Calculated properties

NbMnGe in P-62m; GGA-PBE; density: 8.20 g/cm³; energy above competing phases: 13 meV/atom; cohesive energy: 5.23 eV/atom; states at Fermi level: 0.62 per eV per atom
Lu4O4TeSe in P2/m; rev-vdW-DF2; net magnetic moment: 0.0 μB per atom